Computed values

formula, space group, system, theory, remark, average high-frequency dielectric constant, mean long-wavelength refractive index
ordered Ga0.25Al0.75P0.5Sb0.5, "P-4m2, no. 115", "uniaxially strained by +2% along [001], zero transverse strain", DFT-PBEsol, doubtful, 11.54, 3.397